Simulation summary

Q: What does PBEsol+D3(BJ) give for ZnHgGe2P3As (P1, triclinic) (remark: doubtful: it includes the strain energy of another functional's geometry)?
A: The energy of mixing from Hg2Ge2P3As and Zn2Ge2P3As in the C2 structure is 6.562 meV/atom.